Computed values

Within HSE06-D3(BJ) on r²SCAN+rVV10 geometries, one Br atom on unsupported pristine monolayer MoS2 in the 1H phase (as landed) is found to have a magnetic moment from the integrated net spin density of 1 μ_B and a calculated E_LUMO − E_HOMO at Γ (81 sheet atoms per periodic cell) of 1.42 eV.

Within HSE06, bromine adatom on a free-standing trigonal-prismatic (2H) MoTe2 monolayer (remark: such sites, shapes and spins missed their lab check) is found to have a total magnetic moment (spin only) in charge state +1 of 0.0 μ_B, a nearest-neighbor Br–Te distance in charge state +1 of 2.52 angstrom, a Br height above the top atomic layer in charge state +1 of 2.19 angstrom, a Bader charge on Br (q = +1) of -0.35 e, a total magnetic moment (spin only) in charge state 0 of 1 μ_B and a nearest-neighbor Br–Te distance in charge state 0 of 2.83 angstrom.

Within rev-vdW-DF2 on r²SCAN+rVV10 geometries, a free-standing 1H-WS2 monolayer with one top-face S monovacancy and a single N atom on the sheet (where it lands from below) is found to have a magnetic moment from the integrated net spin density of 1 μ_B.

Within HSE06, an O vacancy near the interface of amorphous HfO2 on amorphous In2O3 (5.4 Å into the amorphous HfO2 from interface 1, at a site bonded to 2 Hf) (remark: one site in one model) is found to have a net spin moment, q = 0 of 0.00 μ_B and a shortest distance between Hf atoms on opposite sides of the vacancy, charge state 0 of 3.38 angstrom.

Within HSE06, substitutional P on the Ge site with added H near the GeO2/Ge(001) interface (depth in Ge = 3.6 Å, relative to interface 1) (remark: one site in one model) is found to have a net spin moment, q = +2 of 0.00 μ_B.

Within r²SCAN, an extra Ge atom in amorphous SiOₓ with x = 1.5 (charge 0, mean over cells' lowest sites) (remark: the glass is a bond-switching model) is found to have a spin moment of the whole cell (N↑ − N↓) of 0.0 μ_B.

an O vacancy near the interface of nitrided SiO2 on 4H-SiC(11-20) (2-coordinated site (all Si) in amorphous SiO2, 0.6 Å away from interface 1) was studied in HSE06 (remark: one site in one model; the defect moves or rebonds away from this site), where its net spin moment, q = -2 equals 0.00 μ_B and its shortest distance between Si atoms on opposite sides of the vacancy, charge state -2 equals 2.96 angstrom.

the oxygen-vacancy–fluorine complex near the interface of m-HfO2(001) grown on a-SiO2 (at a depth of 2.0 Å in amorphous SiO2 from interface 1) was studied in HSE06 (remark: one site in one model; the passivant doesn't stay bonded at the defect), where its net spin moment, q = 0 equals 1 μ_B, its shortest bond length of the F atom, to Si, charge state 0 equals 1.742 angstrom, its IAO partial charge on F (charge state 0) equals -0.52 e and its max. Hirshfeld spin per atom (Si, q = 0) equals 0.65 μ_B.

an adatom of Pd on free-standing monolayer 1T-ZrSe2 was studied in HSE06 (remark: may be a broken-symmetry spin state; such sites, shapes and spins missed their lab check), where its total magnetic moment (spin only) in charge state +2 equals 2 μ_B.

a Si vacancy near the interface of HfO2/SiO2 on Si(110) (6.5 Å into the Si from interface 4, the lower (110) face of Si against SiO2, at a site bonded to 4 Si) was studied in HSE06 (remark: one site in one model), where its net spin moment, q = +1 equals 1 μ_B, its shortest distance between Si atoms on opposite sides of the vacancy, charge state +1 equals 2.89 angstrom and its max. Hirshfeld spin per atom (Si, q = +1) equals 0.47 μ_B.

Within HSE06, a vacant Al site near the interface of Si3N4 on both polar faces of Al0.25Ga0.75N (depth 1.4 Å in Al0.25Ga0.75N, interface 2 = N-polar (000-1) Al0.25Ga0.75N meeting Si3N4, 4 N nearest neighbours) (remark: one site in one model) is found to have a net spin moment, q = -2 of 1 μ_B, a shortest distance between N atoms on opposite sides of the vacancy, charge state -2 of 2.88 angstrom and a max. Hirshfeld spin per atom (N, q = -2) of 0.67 μ_B.

Within HSE06, Ge on Ga's site with added H near the interface of Al2O3 on GaN(0001) (at a depth of 3.5 Å in GaN, measured from interface 1 between its Ga face (0001) and Al2O3) (remark: one site in one model) is found to have a net spin moment, q = +1 of 1 μ_B and a max. Hirshfeld spin per atom (Ge, q = +1) of 0.35 μ_B.

Within HSE06, O_i near the a-HfO2/a-In3GaZn2O8 interface (layer: amorphous HfO2, distance from interface 1: 5.1 Å, bonded atoms: 3 Hf + 1 O (charge +2), 3 Hf (charge -2)) (remark: one site in one model; the defect moves or rebonds away from this site; a charge may be bound only by the small cell) is found to have a net spin moment, q = +1 of 1 μ_B, a shortest bond length of the O atom, to Hf, charge state +1 of 2.145 angstrom, an IAO partial charge on O (charge state +1) of -0.65 e and a max. Hirshfeld spin per atom (O, q = +1) of 0.45 μ_B.

Within HSE06, a Ge dangling bond (backed by two Ge and one Si) with B in place of the Ge near the interface of SiO2 on relaxed Si0.25Ge0.75(001) (located in Si0.25Ge0.75, interface 2 at a distance of 0.5 Å) (remark: one site in one model) is found to have a net spin moment, q = -1 of 1 μ_B, a shortest bond length of the B atom, to Si, charge state -1 of 1.968 angstrom, an IAO partial charge on B (charge state -1) of -0.70 e and a max. Hirshfeld spin per atom (B, q = -1) of 0.52 μ_B.

Within r²SCAN, an additional titanium atom in an amorphous Si-rich SiN:H matrix with 13 atomic percent hydrogen (for q = +4, averaged over cells with only the lowest-energy site of each counted) (remark: the glass is a bond-switching model; charge or spin leaves the guest in some cells; an electronic state is unsure; the guest binds to a flaw of the glass in some cells) is found to have a spin moment of the whole cell (N↑ − N↓) of 0.0 μ_B.

Within HSE06, C on O's site with added H near the interface of amorphous Al2O3 on amorphous InGaZn4O7 (0.3 Å into the amorphous Al2O3 from interface 1) (remark: one site in one model; the passivant doesn't stay bonded at the defect) is found to have a net spin moment, q = +6 of 1 μ_B and a max. Hirshfeld spin per atom (C, q = +6) of 0.54 μ_B.

Within HSE06, V_Ga near the HfO2/(0001)-oriented GaN interface (GaN side of interface 1, the Ga-face (0001) of GaN facing HfO2, 6.1 Å in, 4 N neighbours) (remark: one site in one model) is found to have a net spin moment, q = 0 of 3 μ_B, a shortest distance between N atoms on opposite sides of the vacancy, charge state 0 of 3.44 angstrom and a max. Hirshfeld spin per atom (N, q = 0) of 0.74 μ_B.

Within HSE06, an O vacancy with added NH near the interface of amorphous Al2O3 on amorphous In3GaZn2O8 (0.4 Å into the amorphous In3GaZn2O8 from interface 1) (remark: one site in one model; the passivant doesn't stay bonded at the defect; its depth differs with its charge) is found to have a net spin moment, q = +4 of 2 μ_B and a max. Hirshfeld spin per atom (N, q = +4) of 1.19 μ_B.

Pt on Si's site with added H near the SiO2/Si(001) interface, model 3 (depth in Si = 3.4 Å, relative to interface 1) was studied in HSE06 (remark: one site in one model), where its net spin moment, q = -1 equals 0.00 μ_B.

substitutional N on the Si site with added H near the HfO2/Si(001) interface (top interface HfO2/Si(001), no. 1, 1.8 Å on the Si side) was studied in HSE06 (remark: one site in one model; its depth differs with its charge), where its net spin moment, q = -2 equals 0.00 μ_B.

Within HSE06, an O vacancy with added 2 F near the interface of HfO2 on Ge(001) (0.4 Å into the amorphous HfO2 from interface 1, the upper (001) face of Ge against HfO2) (remark: one site in one model) is found to have a net spin moment, q = -1 of 1 μ_B and a max. Hirshfeld spin per atom (Ge, q = -1) of 0.44 μ_B.

interstitial H near the interface of Si3N4 on GaN(1-100) (4.6 Å into the amorphous Si3N4 from interface 2, bonded to 1 N at charge +1, bonded to 1 Si at charge -1) was studied in HSE06 (remark: one site in one model), where its net spin moment, q = +1 equals 0.00 μ_B, its shortest bond length of the H atom, to N, charge state +1 equals 1.013 angstrom and its IAO partial charge on H (charge state +1) equals 0.31 e.

arsenic on the aluminum site near the interface of Al2O3 on cation-terminated In0.5Ga0.5As(001) (3.2 Å into the amorphous Al2O3 from interface 1, the upper cation-terminated (001) face of In0.5Ga0.5As against Al2O3, at a site bonded to 4 O) was studied in HSE06 (remark: one site in one model), where its net spin moment, q = 0 equals 0.00 μ_B, its shortest bond length of the As atom, to O, charge state 0 equals 1.827 angstrom and its IAO partial charge on As (charge state 0) equals 1.37 e.

an O dangling bond (backed by two Hf) with Cl in place of the O near the interface of amorphous HfO2 on monolayer MoS2 (at a depth of 1.2 Å in amorphous HfO2 from interface 1) was studied in HSE06+D3(BJ) (remark: one site in one model), where its net spin moment, q = 0 equals 0.00 μ_B, its shortest bond length of the Cl atom, to Hf, charge state 0 equals 2.504 angstrom and its IAO partial charge on Cl (charge state 0) equals -0.35 e.

Within HSE06, an O vacancy near the interface of Hf0.5Zr0.5O2/SiO2 on Si(001) (1.3 Å into amorphous SiO2 from interface 4, the lower (001) face of Si against SiO2, site bonded to 2 Si) (remark: one site in one model) is found to have a net spin moment, q = +1 of 1 μ_B, a shortest distance between Si atoms on opposite sides of the vacancy, charge state +1 of 3.95 angstrom and a max. Hirshfeld spin per atom (Si, q = +1) of 0.57 μ_B.

Within HSE06, Si3N4/Si(111) interface with a nearby nitrogen vacancy (3-coordinated site (all Si) in amorphous Si3N4, 4.5 Å away from interface 1) (remark: one site in one model) is found to have a net spin moment, q = +1 of 0.00 μ_B and a shortest distance between Si atoms on opposite sides of the vacancy, charge state +1 of 2.39 angstrom.

N_O near the a-Al2O3/a-InGa3Zn2O8 interface (1.1 Å from interface 1 in a-InGa3Zn2O8, coordinated by 2 Ga and 1 In) was studied in HSE06 (remark: one site in one model; its depth differs with its charge), where its net spin moment, q = +4 equals 1 μ_B, its shortest bond length of the N atom, to O, charge state +4 equals 1.308 angstrom, its IAO partial charge on N (charge state +4) equals 0.18 e and its max. Hirshfeld spin per atom (N, q = +4) equals 0.55 μ_B.

an S vacancy plus H close to the interface between amorphous Al2O3 and a MoS2 monolayer (located in the single layer of MoS2, 1.5 Å off interface #1) was studied in HSE06+D3(BJ) (remark: one site in one model), where its net spin moment, q = -2 equals 1 μ_B, its shortest bond length of the H atom, to Mo, charge state -2 equals 1.887 angstrom, its IAO partial charge on H (charge state -2) equals -0.18 e and its max. Hirshfeld spin per atom (Mo, q = -2) equals 0.67 μ_B.

a near-interface interstitial H atom in the SiO2-on-GaN(1-100) stack (depth 5.3 Å in GaN from interface 1, N-bonded (1) at charge +1, Ga-bonded (3) at charge -1) was studied in HSE06 (remark: one site in one model; its depth differs with its charge), where its net spin moment, q = +1 equals 0.00 μ_B, its shortest bond length of the H atom, to N, charge state +1 equals 1.006 angstrom and its IAO partial charge on H (charge state +1) equals 0.24 e.

Within HSE06, Sn on Ga's site with added F near the interface of amorphous HfO2 on amorphous InGaZnO4 (1.1 Å into the amorphous InGaZnO4 from interface 1) (remark: one site in one model; the passivant doesn't stay bonded at the defect) is found to have a net spin moment, q = +2 of 0.00 μ_B.

freestanding 2H-MoS2 (monolayer, 4% biaxial tensile strain) with one adsorbed Cl atom was studied in HSE06 (remark: such sites, shapes and spins missed their lab check), where its total magnetic moment (spin only) in charge state +1 equals 0.0 μ_B, its nearest-neighbor Cl–S distance in charge state +1 equals 2.00 angstrom, its Cl height above the top atomic layer in charge state +1 equals 1.86 angstrom, its Bader charge on Cl (q = +1) equals -0.15 e, its total magnetic moment (spin only) in charge state 0 equals 1 μ_B and its nearest-neighbor Cl–S distance in charge state 0 equals 2.44 angstrom.

a Ge monovacancy in the vicinity of the Si0.5Ge0.5(001)/SiO2 interface with Si0.5Ge0.5 epitaxially strained to Si (Si0.5Ge0.5 side of interface 2, d = 9.0 Å, NN = 2 Ge + 2 Si) was studied in HSE06 (remark: one site in one model), where its net spin moment, q = -4 equals 0.00 μ_B and its minimum Si-Ge distance across the vacancy (q = -4) equals 2.60 angstrom.